DFT results

Calculations on Ga3Ir2 [P-3m1, trigonal] with PET-OMat-S (machine-learned potential) yield a shear modulus (VRH average) of 48.93 GPa, a Hill-averaged Young's modulus of 133.1 GPa, an elastic stiffness coefficient c11 of 226.4 GPa, an elastic stiffness coefficient c12 of 114.0 GPa, an elastic stiffness coefficient c13 of 124.4 GPa and an elastic stiffness coefficient c33 of 253.8 GPa.
With SevenNet-l3i5 (machine-learned potential), we obtain for RhPd5V2 [I4/mmm, tetragonal] a shear modulus (VRH average) of 74.84 GPa, a Hill-averaged Young's modulus of 199.2 GPa, an elastic stiffness coefficient c11 of 323.3 GPa, an elastic stiffness coefficient c12 of 107.5 GPa, an elastic stiffness coefficient c13 of 157.6 GPa and an elastic stiffness coefficient c33 of 271.7 GPa.
Calculations on HfGeO4 [I41/amd] with PET-OMAD-S (machine-learned potential) yield a shear modulus (VRH average) of 88.40 GPa, a Hill-averaged Young's modulus of 232.6 GPa, an elastic stiffness coefficient c11 of 372.7 GPa, an elastic stiffness coefficient c12 of 79.87 GPa, an elastic stiffness coefficient c13 of 141.4 GPa and an elastic stiffness coefficient c33 of 444.2 GPa.
Calculations on PtCaSiGe2 [I4mm, tetragonal] with PET-OMat-S (machine-learned potential) yield a shear modulus (VRH average) of 27.64 GPa, a Hill-averaged Young's modulus of 75.17 GPa, an elastic stiffness coefficient c11 of 118.7 GPa, an elastic stiffness coefficient c12 of 69.19 GPa, an elastic stiffness coefficient c13 of 76.19 GPa and an elastic stiffness coefficient c33 of 124.7 GPa.